{"compound": "(010) ScAgTe2O8 surface", "space_group": "Cmmm", "system": "7.1 Å film", "method": "HSE06", "computed E_g^dir [eV]": 1.103}
{"compound": "Hf4ZnInN2", "space_group": "P-6m2", "system": "Ni-on-Zn substitution, 1 in 4", "method": "r2SCAN", "lattice constant a [angstrom]": 3.232, "c [angstrom]": 14.12, "mean distance between the dopant and its 12 nearest neighbours [angstrom]": 3.011, "relative change in volume per atom [%]": -0.863}
{"compound": "Ba2CaUO6", "space_group": "P21/c", "system": "neutral vacancy on the U sublattice, 40-atom cell", "method": "r2SCAN", "total spin magnetic moment of the cell [μB]": 6, "highest spin moment of any atom [μB]": 0.855}
{"compound": "In2GaSb3", "space_group": "Imm2", "method": "PET-OMat-S (machine-learned potential)", "E_f [eV per atom]": -0.11}
{"compound": "Cu2Al3", "space_group": "P-3m1", "system": "vanadium-on-Al substitution (11-fold site), 1 in 18", "method": "HSE06", "remark": "doubtful", "energy of substitution [eV]": 0.03}
{"compound": "BaLa4FeCu4O13", "space_group": "P4/m", "system": "neutral vacancy on the O sublattice (next to 2 Fe), 46-atom cell", "method": "r2SCAN", "average DOS within approximately ±0.4 eV of the Fermi level [states/eV per atom]": 0.178, "spin polarization P close to the Fermi level [%]": -22.00, "highest spin moment of any atom [μB]": 3.442}
{"compound": "Ba2Au6Tl5In", "space_group": "Pm", "method": "PBEsol", "E_f [eV per atom]": -0.35}
{"compound": "(100) InAl2Sb3 surface", "space_group": "C2", "system": "20.0 Å film", "method": "r2SCAN", "computed E_g^dir [eV]": 1.008}